Within SevenNet-0 (machine-learned potential), a 2D slab of F4 O4 U1 W1 (remark: doubtful: the cell and its end members may not have kept one structure) is found to have an enthalpy of mixing from the two-dimensional end members UO2F2 and WO2F2 of the same structure type of -40.85 meV per atom.